DFT results

When TaCr2 (Fd-3m) is calculated with HISS+SOC, the N(E) within ~0.4 eV of E_F is 0.534 states/eV per atom.